Relaxed structures from a DFT study of interstitial Cu at the As core of the 90° Shockley partial in AlAs (F-43m)

They can include metastable forms and reference structures, such as a clean host or a free molecule. Learned potentials proposed many of the starting structures, and made any amorphous part.

The defect in the dipole's cell (Al288As288Cu, charge +1, net moment 2 μB), relaxed in r2SCAN:
577
Lattice="19.6482 -19.728 0.0167 22.0094 19.728 -0.0284 0 0 16.0645" pbc="T T T"
As 20.464 -16.854 0.04
Al 22.753 -16.019 0.037
As 15.693 -13.555 0.025
As 22.647 -13.559 0.022
Al 18.018 -12.733 0.024
Al 24.929 -12.694 0.011
As 10.988 -10.275 0.028
As 17.979 -10.268 0.015
As 24.9 -10.248 0.006
Al 20.301 -9.45 0.012
Al 13.321 -9.442 0.009
As 20.328 -6.987 0.006
As 27.223 -6.999 -0.001
Al 15.704 -6.16 0.005
Al 22.647 -6.161 0.002
Al 29.535 -6.215 0.016
Al 8.613 -6.134 0.023
As 29.595 -3.757 0.004
As 36.274 -3.775 0.004
As 8.531 -3.666 0.029
As 15.829 -3.696 -0.002
As 22.761 -3.697 -0.003
Al 3.825 -2.875 0.033
Al 18.188 -2.872 0.001
As 35.5 2.835 0.029
As 7.646 2.887 -0.001
As 21.195 2.885 -0.01
Al 37.822 3.711 0.014
Al 16.685 3.773 -0.006
As 30.658 6.099 0.017
As 16.743 6.213 -0.001
As 23.642 6.174 -0.007
Al 19.052 7.016 -0.003
Al 25.981 6.975 -0.008
Al 32.994 6.96 0.008
As 12.161 9.437 -0.011
As 26.007 9.442 -0.002
As 19.061 9.468 0.006
Al 14.461 10.241 0.021
Al 21.37 10.284 0.001
Al 28.337 10.257 0
As 21.324 12.743 0.006
As 28.307 12.732 -0.003
Al 16.718 13.507 0.003
Al 23.636 13.558 0.002
As 23.524 16.018 0.004
Al 18.888 16.838 0.001
As 3.488 -0.424 0.112
Al 1.155 0.42 0.069
Al 7.998 0.429 0.076
Al 30.641 3.614 0.055
As 14.429 12.68 0.059
Al 31.915 -3.02 0.189
Al 14.064 0.649 0.162
As 32.476 -0.614 0.695
Al 11.524 0.649 1.537
As 34.75 -0.604 1.8
As 12.242 -3.603 1.877
As 28.794 -0.481 1.895
Al 24.334 0.429 1.934
As 10.972 2.986 1.944
As 17.003 -16.843 2.039
Al 19.312 -16.014 2.042
As 19.186 -13.556 2.03
As 26.075 -13.522 2.002
Al 14.484 -12.769 2.031
Al 21.494 -12.734 2.026
As 14.475 -10.284 2.022
As 21.452 -10.276 2.017
As 28.338 -10.269 1.999
Al 16.81 -9.455 2.024
Al 30.652 -9.514 2.007
Al 9.825 -9.416 2.037
Al 23.757 -9.445 2.015
As 30.638 -7.09 2.009
As 16.846 -6.982 2.022
As 23.778 -6.99 2.007
As 9.834 -6.92 2.029
Al 19.183 -6.165 2.015
Al 26.088 -6.183 2.002
Al 12.18 -6.094 1.964
As 5.045 -3.683 2.044
As 19.306 -3.699 2.015
As 26.173 -3.724 1.989
Al 35.137 -3.034 2.03
Al 21.646 -2.86 2
Al 28.484 -2.94 1.996
Al 14.664 -2.849 1.982
As 15.174 -0.419 2.047
As 21.978 -0.408 1.984
Al 17.488 0.44 2.005
Al 39.329 0.429 2.019
As 4.25 2.866 2.021
As 17.758 2.89 2.003
As 24.689 2.876 1.986
Al 34.203 3.576 2.022
Al 20.078 3.723 2.003
Al 27.067 3.669 1.989
Al 6.498 3.765 1.984
Al 13.245 3.834 2.002
As 27.145 6.14 2.002
As 34.156 6.077 2.008
As 20.178 6.18 2.008
As 13.303 6.254 2.007
Al 29.491 6.95 2.029
Al 8.714 7.027 1.964
Al 15.613 7.017 2.014
Al 22.499 7.001 2.007
As 29.515 9.437 2.015
As 15.613 9.455 2.03
As 22.525 9.463 2.012
Al 17.91 10.278 2.019
Al 24.849 10.276 2.011
As 17.86 12.73 2.028
As 24.816 12.744 2.012
Al 20.156 13.557 2.016
Al 27.138 13.576 2.011
As 20.036 16.015 2.016
Al 22.328 16.848 2.008
As 22.012 19.305 2.023
Al 32.928 -6.301 2.11
Al 7.364 -2.803 2.071
Al 4.685 0.425 2.084
As 31.765 2.775 2.106
As 32.88 -3.873 2.229
As 7.077 -0.347 2.199
Al 31.035 0.405 2.383
As 11.815 -0.419 3.742
Al 11.172 -2.807 3.942
Al 27.677 0.396 3.868
As 20.47 -16.855 4.044
Al 22.764 -16.024 4.046
As 15.688 -13.566 4.033
As 22.642 -13.569 4.033
Al 18.013 -12.741 4.033
Al 24.933 -12.737 4.025
As 10.991 -10.279 4.038
As 17.98 -10.277 4.027
As 24.884 -10.29 4.02
Al 20.3 -9.456 4.024
Al 27.184 -9.489 4.01
Al 13.316 -9.415 4.021
As 27.173 -7.055 4.01
As 20.331 -6.994 4.017
As 13.333 -6.922 4.001
Al 29.489 -6.341 4.013
Al 22.646 -6.163 4.012
Al 15.687 -6.132 4.024
Al 8.678 -6.034 4.042
As 29.472 -3.929 3.987
As 15.783 -3.655 4.027
As 22.759 -3.704 4.002
Al 3.804 -2.88 4.042
Al 18.166 -2.857 4.016
Al 25.079 -2.88 3.992
As 3.492 -0.423 4.05
As 18.517 -0.406 4.047
As 25.363 -0.424 3.968
As 38.11 -0.416 3.968
Al 1.156 0.419 4.031
Al 14.081 0.439 4.048
Al 20.877 0.433 4.011
Al 35.715 0.41 3.971
As 28.217 2.821 4.016
As 14.336 2.892 3.979
As 21.203 2.882 4.009
As 35.471 2.861 4.011
As 7.571 3.01 4.017
Al 16.639 3.723 4.009
Al 23.551 3.707 4.007
Al 37.812 3.699 4.002
Al 9.849 3.819 3.985
As 9.863 6.25 3.966
As 16.728 6.175 4.021
As 23.653 6.172 4.012
Al 12.159 7.04 4.009
Al 19.036 6.999 4.018
Al 25.993 6.979 4.018
Al 32.996 6.956 4.018
As 12.153 9.465 4.014
As 19.052 9.455 4.026
As 26.028 9.456 4.018
Al 14.464 10.236 4.046
Al 21.362 10.278 4.021
Al 28.358 10.298 4.023
As 21.316 12.738 4.024
As 28.361 12.789 4.016
Al 16.707 13.53 4.045
Al 23.627 13.554 4.018
As 23.507 16.014 4.015
Al 18.865 16.858 4.015
As 36.255 -3.742 4.081
As 8.707 -3.512 4.051
Al 30.624 3.63 4.096
As 30.652 6.111 4.06
As 14.434 12.668 4.091
Al 31.683 -3.033 4.216
Al 8.054 0.617 4.3
As 31.143 -0.619 4.66
Al 10.374 0.647 5.395
As 28.838 -0.653 5.729
As 10.987 2.964 5.95
As 16.99 -16.845 6.036
Al 19.304 -16.023 6.045
As 19.181 -13.563 6.042
As 26.071 -13.524 6.048
Al 14.53 -12.718 6.041
Al 21.489 -12.744 6.04
As 21.442 -10.286 6.033
As 28.337 -10.273 6.018
As 14.497 -10.248 6.026
Al 23.745 -9.461 6.025
Al 30.646 -9.495 6.038
Al 9.829 -9.416 6.046
Al 16.829 -9.439 6.032
As 30.626 -7.068 6.044
As 16.858 -6.973 6.021
As 23.754 -7.01 6.022
As 9.838 -6.92 6.045
Al 19.192 -6.161 6.022
Al 26.063 -6.221 6.019
Al 12.182 -6.086 6.027
As 26.115 -3.773 6.006
As 5.018 -3.711 6.04
As 19.313 -3.699 6.012
As 12.24 -3.591 6.028
Al 28.431 -3.073 5.989
Al 21.652 -2.865 6.011
Al 7.326 -2.827 6.045
As 21.985 -0.415 6.009
As 34.763 -0.439 6.039
Al 24.319 0.428 6
Al 39.317 0.426 5.975
As 4.236 2.87 6.047
As 17.741 2.88 6.02
As 24.694 2.875 6.018
Al 20.071 3.71 6.017
Al 27.074 3.662 6.035
Al 34.304 3.716 6.04
Al 6.495 3.762 6.048
Al 13.258 3.778 5.971
As 27.15 6.136 6.031
As 13.298 6.214 6.005
As 20.175 6.17 6.023
As 34.215 6.177 6.026
Al 8.715 7.02 5.987
Al 15.601 7.01 6.029
Al 22.497 6.991 6.021
As 29.516 9.445 6.037
As 22.522 9.453 6.025
Al 17.906 10.277 6.036
Al 24.845 10.267 6.025
As 17.861 12.73 6.049
As 24.807 12.731 6.023
Al 20.154 13.568 6.029
Al 27.126 13.557 6.02
As 20.032 16.029 6.024
Al 22.328 16.857 6.02
As 22.027 19.316 6.001
Al 32.915 -6.256 6.103
Al 35.075 -2.904 6.072
Al 14.647 -2.827 6.06
Al 4.52 0.414 6.099
Al 17.388 0.437 6.061
As 31.977 2.863 6.078
Al 29.492 6.96 6.063
As 15.607 9.452 6.055
As 32.85 -3.819 6.182
As 6.811 -0.417 6.152
As 14.995 -0.37 6.153
Al 32.482 0.466 6.385
As 10.357 -0.391 7.711
As 25.522 -0.43 7.932
Al 27.975 0.341 7.904
Al 24.919 -12.708 8.041
As 17.984 -10.26 8.045
As 24.882 -10.268 8.036
Al 27.189 -9.476 8.025
Al 13.331 -9.429 8.038
Al 20.304 -9.449 8.041
As 13.363 -6.954 8.015
As 20.325 -6.986 8.036
As 27.179 -7.041 8.031
Al 29.485 -6.269 8.046
Al 15.711 -6.154 8.034
Al 22.643 -6.164 8.031
As 29.49 -3.847 8.041
As 15.836 -3.691 8.028
As 22.755 -3.701 8.021
Al 18.199 -2.871 8.029
Al 25.079 -2.87 8.013
Al 10.857 -2.818 7.957
As 18.554 -0.424 8.021
As 38.278 -0.407 8.016
Al 20.884 0.429 8.012
Al 35.965 0.446 7.99
As 28.317 2.798 8.009
As 7.645 2.888 8.031
As 21.201 2.879 8.024
As 35.525 2.892 8.037
As 14.362 3.042 8.021
Al 23.547 3.705 8.025
Al 37.847 3.727 8.027
Al 9.88 3.802 7.954
Al 16.685 3.77 8.029
As 9.863 6.233 7.991
As 16.745 6.21 8.037
As 23.646 6.166 8.031
Al 12.165 7.017 8.013
Al 19.051 7.016 8.031
Al 25.986 6.968 8.038
Al 33.012 6.981 8.037
As 12.157 9.448 8.022
As 26.01 9.438 8.036
As 19.063 9.468 8.04
Al 21.37 10.289 8.033
Al 28.338 10.261 8.048
As 21.324 12.748 8.034
As 28.308 12.734 8.036
Al 16.698 13.55 8.049
Al 23.635 13.563 8.031
As 23.521 16.023 8.025
Al 18.869 16.857 8.034
As 20.451 -16.857 8.06
Al 22.743 -16.026 8.063
As 22.637 -13.569 8.05
As 15.711 -13.538 8.051
Al 18.03 -12.725 8.052
As 10.996 -10.259 8.057
Al 8.615 -6.134 8.057
As 8.532 -3.666 8.061
As 36.239 -3.719 8.071
Al 3.822 -2.872 8.059
As 3.472 -0.422 8.127
Al 1.132 0.417 8.066
Al 7.997 0.431 8.107
Al 30.729 3.594 8.078
As 30.686 6.09 8.061
Al 14.453 10.267 8.059
As 14.412 12.715 8.1
Al 31.736 -2.934 8.179
Al 14.065 0.649 8.197
As 31.325 -0.521 8.266
Al 11.523 0.652 9.57
As 12.245 -3.602 9.91
Al 32.793 0.509 9.89
As 26.074 -13.521 10.034
As 28.342 -10.263 10.031
Al 23.74 -9.473 10.049
Al 30.656 -9.493 10.043
As 30.639 -7.065 10.046
As 23.736 -7.028 10.043
Al 19.193 -6.154 10.047
Al 26.039 -6.247 10.039
Al 12.182 -6.093 9.997
As 26.064 -3.814 10.033
As 19.313 -3.692 10.047
Al 28.351 -3.057 10.039
Al 21.655 -2.859 10.032
Al 14.669 -2.849 10.013
As 28.49 -0.657 10.024
As 21.998 -0.41 10.013
Al 17.497 0.435 10.032
Al 24.367 0.409 9.959
Al 39.372 0.444 10.037
As 4.243 2.867 10.05
As 17.758 2.885 10.034
As 24.716 2.86 10.018
As 10.971 2.989 9.976
Al 27.107 3.633 10.019
Al 20.078 3.718 10.032
Al 6.494 3.765 10.015
Al 13.243 3.838 10.034
As 27.162 6.114 10.034
As 20.179 6.175 10.037
As 34.232 6.201 10.044
As 13.301 6.26 10.039
Al 8.714 7.032 9.997
Al 15.61 7.024 10.045
Al 22.498 7.001 10.036
As 22.525 9.463 10.041
Al 17.909 10.285 10.046
Al 24.847 10.281 10.041
As 17.862 12.737 10.049
As 24.816 12.749 10.041
Al 20.157 13.565 10.042
Al 27.137 13.581 10.044
As 20.041 16.023 10.035
Al 22.334 16.851 10.032
As 22.041 19.309 10.042
As 17.002 -16.834 10.07
Al 19.311 -16.015 10.071
As 19.186 -13.558 10.062
Al 14.548 -12.702 10.065
Al 21.491 -12.745 10.059
As 21.438 -10.29 10.051
As 14.504 -10.234 10.054
Al 9.828 -9.419 10.072
Al 16.834 -9.427 10.056
As 16.857 -6.961 10.055
As 9.835 -6.921 10.063
Al 32.906 -6.185 10.122
As 5.043 -3.678 10.073
Al 35.1 -2.911 10.091
Al 7.362 -2.801 10.102
As 15.18 -0.42 10.078
As 34.993 -0.436 10.057
Al 4.674 0.425 10.106
As 32.042 2.857 10.087
Al 34.357 3.749 10.061
Al 29.512 6.92 10.072
As 29.523 9.417 10.053
As 15.611 9.464 10.057
As 32.825 -3.723 10.213
As 7.07 -0.345 10.227
Cu 30.706 -0.33 10.581
As 11.815 -0.42 11.774
Al 27.183 -9.496 12.045
As 27.168 -7.066 12.048
As 13.334 -6.919 12.036
As 29.449 -3.935 12.034
As 22.741 -3.71 12.049
Al 18.169 -2.857 12.049
Al 25.058 -2.892 12.045
Al 11.173 -2.808 11.973
As 25.311 -0.436 12.041
Al 20.883 0.429 12.037
Al 27.63 0.367 11.993
As 28.263 2.78 12.039
As 14.335 2.892 12.009
As 21.204 2.879 12.036
As 7.569 3.013 12.049
Al 16.637 3.722 12.038
Al 23.552 3.702 12.023
Al 9.847 3.823 12.018
As 16.727 6.174 12.047
As 23.654 6.168 12.036
As 9.863 6.255 12
Al 12.159 7.049 12.042
Al 19.036 6.997 12.044
Al 25.993 6.979 12.032
As 12.154 9.476 12.047
As 19.054 9.451 12.048
As 26.028 9.457 12.042
Al 21.362 10.279 12.047
Al 28.36 10.294 12.05
As 21.318 12.739 12.048
As 28.36 12.788 12.046
Al 23.628 13.557 12.046
As 23.51 16.017 12.043
Al 18.899 16.861 12.05
As 20.464 -16.854 12.081
Al 22.759 -16.026 12.08
As 22.641 -13.572 12.068
As 15.718 -13.535 12.073
Al 18.036 -12.724 12.072
Al 24.932 -12.742 12.059
As 10.993 -10.278 12.076
As 17.989 -10.264 12.062
As 24.883 -10.296 12.054
Al 20.306 -9.452 12.06
Al 13.319 -9.411 12.058
As 20.327 -6.992 12.055
Al 29.483 -6.339 12.058
Al 22.64 -6.168 12.052
Al 15.689 -6.129 12.059
Al 8.678 -6.034 12.075
As 15.784 -3.653 12.061
As 36.28 -3.729 12.073
As 8.706 -3.511 12.082
Al 3.805 -2.877 12.073
As 3.5 -0.42 12.082
As 18.521 -0.407 12.078
As 38.307 -0.401 12.064
Al 1.167 0.423 12.065
Al 14.083 0.438 12.077
Al 36.005 0.484 12.054
As 35.535 2.913 12.076
Al 30.718 3.49 12.112
Al 37.857 3.735 12.059
As 30.688 6.018 12.074
Al 33.006 6.957 12.058
Al 14.459 10.267 12.061
As 14.43 12.708 12.082
Al 16.715 13.543 12.061
Al 31.653 -3.01 12.271
Al 8.049 0.618 12.329
As 31.137 -0.628 12.817
Al 10.372 0.646 13.423
As 28.829 -0.637 13.859
Al 28.435 -3.047 14.034
As 34.862 -0.454 13.977
Al 24.277 0.439 14.045
As 17.741 2.88 14.05
As 24.687 2.88 14.039
As 10.986 2.963 13.98
Al 20.07 3.71 14.043
Al 27.066 3.679 14.013
Al 13.257 3.777 14.001
As 27.146 6.146 14.043
As 13.299 6.213 14.033
Al 8.717 7.024 14.023
Al 22.495 6.992 14.044
Al 27.124 13.558 14.049
As 17.005 -16.839 14.1
Al 19.315 -16.016 14.094
As 19.189 -13.557 14.083
As 26.073 -13.522 14.083
Al 14.529 -12.721 14.077
Al 21.496 -12.74 14.078
As 14.495 -10.251 14.063
As 21.447 -10.282 14.07
As 28.342 -10.268 14.055
Al 23.75 -9.458 14.06
Al 30.65 -9.489 14.076
Al 9.827 -9.421 14.079
Al 16.827 -9.44 14.067
As 30.642 -7.06 14.081
As 16.855 -6.975 14.057
As 23.76 -7.008 14.059
As 9.835 -6.924 14.079
Al 32.941 -6.273 14.126
Al 19.188 -6.162 14.06
Al 26.07 -6.218 14.056
Al 12.18 -6.088 14.061
As 26.125 -3.774 14.054
As 5.016 -3.71 14.073
As 19.305 -3.701 14.053
As 12.239 -3.593 14.061
Al 21.642 -2.866 14.055
Al 35.129 -2.921 14.071
Al 7.325 -2.827 14.078
Al 14.645 -2.829 14.093
As 21.956 -0.415 14.057
Al 4.519 0.415 14.138
Al 17.387 0.437 14.09
Al 39.415 0.44 14.064
As 4.235 2.872 14.082
Al 34.318 3.705 14.094
Al 6.495 3.763 14.082
As 20.174 6.17 14.051
As 34.213 6.168 14.068
Al 29.501 6.932 14.054
Al 15.6 7.013 14.051
As 29.519 9.425 14.055
As 15.606 9.457 14.067
As 22.52 9.454 14.053
Al 17.91 10.267 14.057
Al 24.843 10.268 14.05
As 17.871 12.716 14.058
As 24.805 12.732 14.053
Al 20.163 13.559 14.06
As 20.052 16.018 14.057
Al 22.345 16.852 14.059
As 22.095 19.315 14.066
As 32.905 -3.84 14.182
As 6.81 -0.416 14.186
As 14.995 -0.371 14.183
As 31.989 2.816 14.178
Al 32.611 0.432 14.458
As 10.357 -0.392 15.74
Al 27.871 0.404 15.92
As 13.357 -6.964 16.05
Al 25.085 -2.866 16.049
Al 10.855 -2.818 15.988
As 25.484 -0.418 15.985
Al 35.964 0.392 15.975
As 28.239 2.843 16.02
Al 23.539 3.716 16.046
Al 9.881 3.799 15.985
As 9.864 6.229 16.024
Al 12.166 7.008 16.044
Al 27.208 -9.447 16.061
As 18.538 -0.424 16.058
As 38.285 -0.425 16.053
Al 20.861 0.436 16.053
As 14.363 3.042 16.051
